r²SCAN+rVV10 run on adsorbed SiHCl₃ on clean GaN(10-10), coverage 1.01 per nm², reacted: split into SiHCl2 (on Ga and N) and Cl (on Ga), 1 Si-Cl bond opened (remark: not checked against measurements; other products may be lower) finished: reactive adsorption energy from the gas (negative if exothermic) = -3.16 eV
HSE06-D3//r²SCAN+rVV10 run on acetic acid adsorbed on amorphous Si3N4 with 4.3 F and 4.3 NH per nm², coverage 0.86 per nm², reacted: split into C2H3O2 (on Si) and H (on N), 1 O-H bond opened (remark: not checked against measurements; one small patch, and a learned potential made the glass; the surface is metastable, as it has a lower form; other products may be lower) finished: reactive adsorption energy from the gas (negative if exothermic) = -0.96 eV
r²SCAN+rVV10 run on GaMe3 adsorbed on α-cristobalite SiO2(101) with 4.9 OCH3 per nm², coverage 0.61 per nm², reacted: split into GaC2H6 (on O) and C2H6 (with CH3 from the surface, unbound), 1 Ga-C bond opened (remark: not checked against measurements; other products may be lower) finished: reactive adsorption energy from the gas (negative if exothermic) = -2.37 eV
RPBE run on C₂H₄ on an otherwise clean Ti(0001) surface, coverage 0.84 per nm², reacted: split into C2H2 (on Ti) and 2 × H (on Ti), 2 C-H bonds opened (remark: the same calculation in r2SCAN+rVV10 missed its lab check; the slab's magnetism is unchecked; other products may be lower) finished: reactive adsorption energy from the gas (negative if exothermic) = -3.29 eV
RPBE-D3//r²SCAN+rVV10 run on acetic acid adsorbed on hydroxylated monoclinic ZrO2(-111), with 2.3 terminal OH, 2.3 bridging OH and 2.3 H2O per nm², coverage 0.75 per nm², reacted: split into C2H3O2 (on Zr) and H (on O), 1 O-H bond opened (remark: not checked against measurements; other products may be lower) finished: reactive adsorption energy from the gas (negative if exothermic) = -1.36 eV
rev-vdW-DF2//r²SCAN+rVV10 run on Si₂Cl₆ adsorbed at the hydroxylated (111) facet of bixbyite-structured In₂O₃ bearing 3.4 bridging OH groups per nm², coverage 0.56 per nm², reacted: split into SiCl2 (on O), SiOCl3 (with O from the surface, unbound) and Cl (on In), 1 Si-Si and 2 Si-Cl bonds opened and 1 Si-Cl bond formed (remark: not checked against measurements; electrons probably enter the slab's conduction band, so it's sensitive to the cell and method; other products may be lower) finished: reactive adsorption energy from the gas (negative if exothermic) = -4.12 eV
ωB97M-V//r²SCAN+rVV10 run on RuO₄ on Si₀.₅Ge₀.₅(100) where every dimer has OH on its Si atom and H on its Ge atom, these alternating sides along the row, coverage 0.82 per nm², reacted: split into RuO2 (on Ge and Si), O (on Si) and O (on Ge and Si), 2 Ru-O bonds opened (remark: not checked against measurements; one random arrangement of the alloy; other products may be lower) finished: reactive adsorption energy from the gas (negative if exothermic) = -9.54 eV
ωB97M-V//r²SCAN+rVV10 run on Ti(NMe2)4 adsorbed on hydroxylated β-Ga2O3(010), with 5.8 terminal OH and 5.8 bridging OH per nm², coverage 0.73 per nm², reacted: TiC8H25N4 (with H from the surface, on O) (remark: not checked against measurements; other products may be lower) finished: reactive adsorption energy from the gas (negative if exothermic) = -1.66 eV
r²SCAN+rVV10 run on methanol/Nb(110) adsorption system with a clean substrate surface, coverage 0.81 per nm², reacted: split into CH3O (on Nb) and H (on Nb), 1 O-H bond opened (remark: this method missed its lab check; other products may be lower) finished: reactive adsorption energy from the gas (negative if exothermic) = -2.94 eV
r²SCAN+rVV10 run on WOCl₄ on an otherwise clean Rh(111) surface, coverage 1.01 per nm², reacted: split into WOCl2 (on Rh) and 2 × Cl (on Rh), 2 W-Cl bonds opened (remark: this method missed its lab check; other products may be lower) finished: reactive adsorption energy from the gas (negative if exothermic) = -4.55 eV
rev-vdW-DF2//r²SCAN+rVV10 run on PH3 adsorbed on bare 4H-SiC(11-20), coverage 0.93 per nm², reacted: split into PH2 (on C) and H (on Si), 1 P-H bond opened (remark: the same calculation in r2SCAN+rVV10 missed its lab check; other products may be lower) finished: reactive adsorption energy from the gas (negative if exothermic) = -2.52 eV
rev-vdW-DF2 run on ClF3 adsorbed on bare Ni(111), coverage 1.20 per nm², reacted: split into Cl (on Ni) and 3 × F (on Ni), 3 Cl-F bonds opened (remark: the same calculation in r2SCAN+rVV10 missed its lab check) finished: reactive adsorption energy from the gas (negative if exothermic) = -8.47 eV
ωB97M-V//r²SCAN+rVV10 run on ZnEt2 adsorbed on bare amorphous HfO2, coverage 0.84 per nm², reacted: split into ZnC2H5 (on O) and C2H5 (on Hf), 1 Zn-C bond opened (remark: not checked against measurements; one small patch, and a learned potential made the glass; other products may be lower) finished: reactive adsorption energy from the gas (negative if exothermic) = -2.29 eV
vdW-DF2 run on HBr adsorbed on bare Cu(110), coverage 0.93 per nm², reacted: split into Br (on Cu) and H (on Cu), 1 Br-H bond opened (remark: the same calculation in r2SCAN+rVV10 missed its lab check) finished: reactive adsorption energy from the gas (negative if exothermic) = -1.48 eV
ωB97M-V//r²SCAN+rVV10 run on hexafluorobutadiene adsorbed on bare hexagonal La2O3(0001), coverage 0.83 per nm², reacted: split into 3 × F (on La) and C4F3 (on La and O), 3 C-F bonds opened (remark: not checked against measurements; other products may be lower) finished: reactive adsorption energy from the gas (negative if exothermic) = -5.38 eV
RPBE-D3//r²SCAN+rVV10 run on F2 adsorbed on bare wurtzite ZnO(10-10), coverage 0.75 per nm², reacted: split into 2 × F (on Zn), 1 F-F bond opened (remark: not checked against measurements; the gap nearly closes, so it's sensitive to the cell and method) finished: reactive adsorption energy from the gas (negative if exothermic) = -3.58 eV